First-principles data

| Compound | Space group | Method | Remark | Result |
|---|---|---|---|---|
| Ga2In2AlN5 | R-3m | LMBJ | doubtful | hole mass (harmonic mean over directions) 0.815 m_e |
| Al2 As1 Sb1 | P3m1 | TASK | - | hole mass (harmonic mean over directions) 0.294 m_e |
| Hg1 I4 Mg2 | R-3m | DFT (r2SCAN) | - | hole mass (harmonic mean over directions) 1.915 m_e |
| GaAl5N6 | P31m | DFT (r2SCAN) | - | hole mass (harmonic mean over directions) 0.708 m_e; shear modulus (Hill average) 130.1 GPa; Young's modulus (Hill average) 323.5 GPa; elastic constant C11 401.9 GPa; elastic constant C12 137.8 GPa |
| C3 Si2 Ti1 | P3m1 | DFT-LDA | - | hole mass (harmonic mean over directions) 0.822 m_e |
| K3 Sc3 Se1 Te5 | Cm | r2SCAN+D3(BJ)-ATM | - | hole mass (harmonic mean over directions) 0.337 m_e |
| Ag1 Cd2 Ga1 S1 Se3 | Cm | DFT (PBEsol) | - | hole mass (harmonic mean over directions) 0.185 m_e; shear modulus (Hill average) 17.49 GPa; Young's modulus (Hill average) 47.66 GPa; highest zone-centre vibration of the computed cell 317.5 cm⁻¹; energy of mixing from AgCd2GaS4 and AgCd2GaSe4 in the I-42m structure 2.599 meV/atom; Poisson's ratio (Hill average) 0.363 |
| Cd5 S1 Se3 Te2 Zn1 | Cm | DFT (PBEsol) | - | hole mass (harmonic mean over directions) 0.165 m_e; shear modulus (Hill average) 16.13 GPa; Young's modulus (Hill average) 43.74 GPa; highest zone-centre vibration of the computed cell 261.1 cm⁻¹; energy of mixing from Cd5ZnSe4Te2 and Cd5ZnS4Te2 in the Cm structure 1.214 meV/atom; Poisson's ratio (Hill average) 0.355 |
| Hg1 Te5 Zn4 | I-4m2 | TM | - | hole mass (harmonic mean over directions) 0.191 m_e |
| ZnV2O6 | Amm2 | EV93 | doubtful | hole mass (harmonic mean over directions) 1.752 m_e |
| NaCd2GaSe2S2 | Fmm2 | r2SCAN+D3(BJ) | - | hole mass (harmonic mean over directions) 0.448 m_e; highest zone-centre vibration of the computed cell 349.0 cm⁻¹; energy of mixing from NaCd2GaS4 and NaCd2GaSe4 in the I-42m structure 3.271 meV/atom |
| Cd3SbBrCl2 | Pm | DFT (PBEsol) | - | hole mass (harmonic mean over directions) 0.204 m_e; shear modulus (Hill average) 6.35 GPa; Young's modulus (Hill average) 16.48 GPa; highest zone-centre vibration of the computed cell 209.0 cm⁻¹; energy of mixing from Cd3SbBr3 and Cd3SbCl3 in the Pm structure 1.627 meV/atom; Poisson's ratio (Hill average) 0.297 |
| Mg2Zn4S3Se3 | P2/m | DFT (r2SCAN) | doubtful: the gap is so narrow that the bands may be inverted | hole mass (harmonic mean over directions) 0.584 m_e |
| Al2 Ge1 Mg1 N4 | I-42m | DFT-LDA | doubtful | hole mass (harmonic mean over directions) 0.730 m_e |
| C7 Si6 Sn1 | R3m | DFT (PBEsol) | - | hole mass (harmonic mean over directions) 0.610 m_e; shear modulus (Hill average) 159.8 GPa; Young's modulus (Hill average) 380.3 GPa; elastic constant C11 438.0 GPa; elastic constant C12 106.4 GPa |
| As1 H1 K1 Na1 | P3m1 | DFT (r2SCAN) | - | hole mass (harmonic mean over directions) 0.921 m_e |
| Cs1 N2 P1 | Fd-3m | TASK | doubtful | hole mass (harmonic mean over directions) 0.683 m_e |
| Al7P4Sb3 | R3 | BEEF-vdW | - | hole mass (harmonic mean over directions) 0.317 m_e |
| Br6 Cs1 Sb1 Zn1 | P312 | r2SCAN+D3(BJ) | doubtful | hole mass (harmonic mean over directions) 5.413 m_e |
| KGaSi | P-6m2 | GAM | doubtful | hole mass (harmonic mean over directions) 0.430 m_e |
| Hg1 Mg1 Se4 Zn2 | R3m | optB88-vdW | doubtful: the gap is so narrow that the bands may be inverted | hole mass (harmonic mean over directions) 0.162 m_e |
| As1 Cd1 Sc1 Se1 | R3m | TPSS | doubtful | hole mass (harmonic mean over directions) 1.722 m_e |
| Ca1 Ge1 O6 Se1 | P312 | SOGGA11 | doubtful | hole mass (harmonic mean over directions) 5.203 m_e |
| As1 Li2 Rb1 | R-3m | DFT (r2SCAN) | - | hole mass (harmonic mean over directions) 0.405 m_e |
| Cd8SeTe7 | P-42m | DFT (r2SCAN) | - | hole mass (harmonic mean over directions) 0.210 m_e |
| I6 K1 La1 Na2 | R3 | DFT (PBEsol) | doubtful | hole mass (harmonic mean over directions) 1.131 m_e |
| Br4 Cs2 Pb1 | C2/m | DFT (r2SCAN) | doubtful | hole mass (harmonic mean over directions) 1.928 m_e |
| Al1 In1 O3 | C2/m | rVV10 | doubtful | hole mass (harmonic mean over directions) 2.661 m_e |
| F6 Pd1 Rb2 | P-3m1 | DFT (PBEsol) | doubtful | hole mass (harmonic mean over directions) 5.701 m_e |
| Cd1 Pb4 S5 | R-3m | DFT (r2SCAN) | - | hole mass (harmonic mean over directions) 0.258 m_e |
| ZrSn2S2Se4 | P3m1 | SCAN+rVV10 | - | hole mass (harmonic mean over directions) 0.606 m_e |
| H2 O2 Sc1 Y1 | P-4m2 | DFT (r2SCAN) | - | hole mass (harmonic mean over directions) 1.820 m_e |